Computed values

Calculations on monoclinic GaInN₂ in Cm with PET-MAD-S 1.6+D3(BJ) (machine-learned potential) yield an energy of mixing ΔE_mix (reference states: InN and GaN, both in space group P63mc) of 22.00 meV per atom.